* Bi4P2SeTe5 (space group P3m1), +2% isotropic strain within the (10-10) plane: PBEsol calculated E_gap 0.00 eV